Simulation summary

According to HSE06, a (001) slab of Sr$_5$Zr$_3$F$_{22}$ (P2$_1$2$_1$2, no. 18) (top layer Sr, then Sr and 2 F, from the bulk band edges) has an EA of 1.42 eV.
According to HSE06, a (01$\bar{1}$2) slab of Zr$_2$Ru$_3$Sb$_2$ (R3m, no. 160) (top layer half a plane of Ru, then 2 Zr, from the bulk band edges) has an EA of 2.26 eV.
According to r2SCAN, a (010) slab of MnAl$_2$Se$_2$S$_2$ (C2, no. 5) (top layer half a plane of Al, then 2 S, from the bulk band edges) has an EA of 4.74 eV.
According to HSE06, a (11$\bar{2}$2) slab of HoHSe (P$\bar{6}$m2, no. 187) (top layer HoHSe, then HoHSe, from the bulk band edges) (remark: 4f levels left out) has an EA of 2.24 eV.
At the HSE06 level, a (11$\bar{2}$0) slab of Mg$_3$In$_2$Se$_6$ (R3, no. 146) (top layer Se (out of Mg$_2$Se$_2$), then Mg (out of MgSe) and In$_2$Se$_3$, from the bulk band edges) shows an EA of 4.28 eV.
According to r²SCAN+U, the (001) surface of Sr2NiWO6 (I4/m) (ending in NiWO4 over Sr2O2, from the bulk band edges) has an EA of 2.88 eV.
At the r2SCAN level, a (100) slab of ZnBe$_2$S$_3$ (Fdd2, no. 43) (top layer S, then ZnBe$_2$S, from the bulk band edges) shows an EA of 2.98 eV.
At the r²SCAN+U level, the (100) surface of Ba5Co5O14 (C2) (ending in Ba2CoO2 over O, from the bulk band edges) shows an EA of 3.23 eV.
According to r²SCAN+rVV10, the (010) surface of Ge2SiS4 (P21/c) (ending in S over 2 S, from the bulk band edges) has an EA of 3.67 eV.
At the HSE06 level, the (001) surface of Ca2VN3 (C2/c) (ending in N over Ca, from the bulk band edges) shows an EA of 2.36 eV.
At the HSE06 level, the (010) surface of CsNS2O4F2 (P21/c) (ending in O over O and SO2, from the bulk band edges) shows an EA of 1.27 eV.
At the r²SCAN+rVV10 level, a (105) slab of Ag$_3$InGa$_2$Se$_6$ (I$\bar{4}$, no. 82) (top layer Se, then Ga and Se, from the bulk band edges) shows an EA of 4.99 eV.
At the HSE06 level, a (33$\bar{1}$) slab of Mg$_2$ZnTe$_3$ (Cc, no. 9) (top layer Mg$_2$ZnTe$_3$, then Mg$_2$ZnTe$_3$, from the bulk band edges) shows an EA of 3.17 eV.
According to HSE06, a (001) slab of CsTiF$_4$ (P4/nmm, no. 129) (top layer half a plane of Cs, then Cs, from the bulk band edges) has an EA of -0.09 eV.
At the HSE06 level, a (001) slab of danburite (CaSi$_2$B$_2$O$_8$) (top layer Si$_2$O$_2$, then O, from the bulk band edges) shows an EA of 1.08 eV.
According to HSE06, a (110) slab of pyrochlore yttrium dititanate (top layer half a plane of YTi, then 2 O, from the bulk band edges) has an EA of 2.53 eV.
According to HSE06, the (01-15) surface of rhombohedral Al4C3 (R-3m) (ending in Al over Al and C, from the bulk band edges) has an EA of 1.95 eV.
At the HSE06 level, a (100) slab of Mg$_2$OSe (Pmmn, no. 59) (top layer Mg$_2$OSe, then Mg$_2$OSe, from the bulk band edges) shows an EA of 1.95 eV.
According to HSE06, a (111) slab of Ba$_2$LaTaO$_6$ (P2$_1$/c, no. 14) (top layer 2 O, then 2 O and O, from the bulk band edges) has an EA of 1.17 eV.
At the HSE06 level, a (01$\bar{1}$2) slab of KIn$_3$Cr$_2$O$_8$(OH)$_6$ (R$\bar{3}$m, no. 166) (top layer O, then 2 O, O and Cr, from the bulk band edges) shows an EA of 4.64 eV.
According to r2SCAN, the (010) surface of Bi2WO6 (C2/m) (ending in Bi2WO6 over Bi2WO6, from the bulk band edges) has an EA of 4.22 eV.
At the HSE06 level, a (110) slab of SiTe$_2$ (silicon ditelluride) (I$\bar{4}$2d, no. 122) (top layer SiTe$_2$, then SiTe$_2$, from the bulk band edges) shows an EA of 4.32 eV.
At the HSE06 level, a (100) slab of Mn(PO$_4$)F (P$\bar{1}$, no. 2) (top layer half a plane of Mn, then F, from the bulk band edges) shows an EA of 7.02 eV.
According to r2SCAN, a (110) slab of CaGa$_4$O$_7$ (C2/c, no. 15) (top layer O, then Ga and O, from the bulk band edges) has an EA of 3.56 eV.